Compound  Space group  System  Method  Theoretical bandgap energy [eV]
EuHg  R$\bar{3}$m, No. 166  -  HSE06 hybrid DFT  0.00
Ca2MnO3  Immm  -  LMBJ  3.53
Mg$_{4}$Pd$_{3}$Cu  Cmcm, No. 63  -  DFT-LDA  0.00
RhNiPt2Al4  Imm2  -2.4% uniaxial strain along [010]  HSE06 hybrid DFT  0.00